Simulation summary

compound & symmetry & theory & electron band mass [mₑ] \\
\hline
monoclinic Cu3NiCl8 & C2/m & r2SCAN+U+rVV10 & 3.30 \\
ScTaRh2Bi2 & Pmn21 & DFT-r2SCAN & 0.94 \\